HSE06+BSE predicts that RbScO2 (No. 194) (pressure: 3 GPa) has an E_b^exc of the direct-exciton ground state of 0.584 eV and a BSE refractive index at 589 nm of 2.078. GGA-PBEsol gives NbSi3C3Sn (No. 6) a Θ_D (elastic) of 539.5 K. GGA-PBEsol gives CoCuIn3 (No. 156) (+3% (11-20) biaxial strain) a volume per atom of 18.4 Å³/atom. r²SCAN gives Pt4Pd6LiZn (No. 139) a density ρ of 14.24 g cm⁻³, a mean nearest-neighbour distance of 2.678 angstrom, a lattice constant a of 3.927 angstrom, a cell parameter along the c axis of 22.56 angstrom and an average distance from the Zn site to its 12 nearest neighbors of 2.655 angstrom. r²SCAN gives In6As5Sb (No. 156) (remark: without LO-TO splitting) a highest phonon wavenumber at q = 0 (without LO–TO splitting) of 227 1/cm. vdW-DF-C09 predicts that HfNi4Au (No. 216) has an electronic density of states near the Fermi level (within about 0.2 eV) of 0.635 states/eV per atom. r²SCAN predicts that Ca2RuIrGaSi (No. 25) (sheared by +2.25% between the [010] and [100] axes) has an electronic density of states near the Fermi level (within about 0.2 eV) of 0.270 states/eV per atom, a strain-induced change in total energy of 2.490 meV atom⁻¹ and a τ of 1.723 GPa. r2SCAN+D3(BJ) gives KBC (No. 194) a ΔH_f of 0.08 eV/atom. r2SCAN+D3(BJ)-ATM gives ReWSe3Te (No. 156) a volume per atom of 21.6 Å³/atom. r2SCAN+D3(BJ) predicts that Hf2TiGeO8 (No. 21) (remark: doubtful: it includes the strain energy of another functional's geometry) has a ΔH_f of -3.13 eV/atom. GGA-PBEsol gives Hg2STe (P-4m2) a frequency of the lowest Γ-point optical mode (negative values denote imaginary frequencies) of 19.28 1/cm. MACE-MPA-0 (machine-learned potential) predicts that Sc4TiO4 (I4/m) (remark: without LO-TO splitting) has a highest phonon wavenumber at q = 0 (without LO–TO splitting) of 396 1/cm. GGA-PBEsol gives aluminum monotelluride (No. 225) (uniaxial [001] strain of -0.75%) (remark: without LO-TO splitting) a highest phonon wavenumber at q = 0 (without LO–TO splitting) of 168 1/cm. HSE gives Ag2CdSiSe3Te (No. 8) a mean Ag–neighbor distance (4 nearest neighbors) of 2.694 angstrom. PET-MAD-S 1.6 (machine-learned potential) gives AgGaPH (No. 156) a frequency of the lowest Γ-point optical mode (negative values denote imaginary frequencies) of -73.67 1/cm. GGA-PBEsol predicts that AlScIrPt (F-43m) (remark: without LO-TO splitting) has a highest phonon wavenumber at q = 0 (without LO–TO splitting) of 299 1/cm. r2SCAN+D3(BJ) predicts that Rb2WOCl5 (No. 107) (uniaxial [001] strain of -0.75%) has a volume per atom of 26.0 Å³/atom. r2SCAN+D3(BJ) predicts that TeCl3 (No. 8) (remark: without LO-TO splitting) has a highest phonon wavenumber at q = 0 (without LO–TO splitting) of 322 1/cm. r2SCAN+D3(BJ) predicts that alpha-Bi2SeO5 (No. 39) (+1.6% (100) biaxial strain) has a longest O–neighbour distance in the first coordination sphere of 2.458 angstrom and a strain perpendicular to the (100) plane of -1.380 %. GGA-PBEsol gives AgBGeO4 (No. 82) a G_Hill of 38.65 GPa, an E_VRH of 105.0 GPa, a second-order elastic constant C11 of 190.8 GPa, a second-order elastic constant C12 of 83.95 GPa and a second-order elastic constant C13 of 103.7 GPa. GGA-PBEsol predicts that Sr2AgAu3Al6 (No. 187) has an electronic density of states near the Fermi level (within about 0.4 eV) of 0.327 states/eV per atom, a G_Hill of 46.12 GPa, an E_VRH of 117.2 GPa, a frequency of the highest optical mode at Γ in the computed cell of 369.6 1/cm, an energy relative to the composition-weighted average of SrAg2Al3 and SrAu2Al3 in their P6/mmm forms of -1.08 meV atom⁻¹ and a polycrystalline Poisson's ratio ν (Hill average) of 0.270. TPSS predicts that Ca3SeC3 (Cmmm) (remark: doubtful: it includes the strain energy of another functional's geometry) has a ΔH_f of -0.72 eV/atom. SOGGA11 gives Na2SrSiO4 (No. 121) (remark: doubtful: it relaxed to a cell whose proportions differ from the given one's by over 8%) a hole effective mass (harmonic mean over directions) of 5.095 m_e, a G_Hill of 18.99 GPa, an E_VRH of 50.18 GPa, a second-order elastic constant C11 of 97.12 GPa and a second-order elastic constant C12 of -6.74 GPa. mBEEF predicts that Ba2AgAu4Bi3 (No. 115) has an electronic density of states near the Fermi level (within about 0.2 eV) of 0.304 states/eV per atom. AM05 gives ordered LaAuSb0.5P0.5 (No. 156) a ΔH_f of -0.95 eV/atom. SOGGA11 gives ordered Zn0.5Hg0.5Se (No. 156) a volume per atom of 28.2 Å³/atom. rev-vdW-DF2 predicts that Rb2TeBr5Cl (No. 79) (remark: doubtful: it includes the strain energy of another functional's geometry) has an energy relative to the composition-weighted average of Rb2TeBr6 and Rb2TeCl6 in their I4/m forms of 4.110 meV atom⁻¹. HSE predicts that zinc orthotitanate (No. 227) (lattice parameters set to Zn2HfO4 values) has a calculated band gap of 4.86 eV. In experiments on unstrained Zn2TiO4 (cubic inverse spinel, Fd-3m), the optical gap is 3.44 eV (direct Tauc plot, phase assigned within multiphase powder, diffuse reflectance Tauc plot). MACE-MPA-0 (machine-learned potential) gives Mg4P2O (I4/mmm) a ΔH_f of -1.17 eV/atom. GGA-PBEsol predicts that K6OTe2 (No. 225) has a volume per atom of 32.8 Å³/atom. rev-vdW-DF2 gives NaSnP (No. 186) a volume per atom of 25.6 Å³/atom. vdW-DF3-opt1 predicts that VCoGe (P63/mmc) has a volume per atom of 12.1 Å³/atom.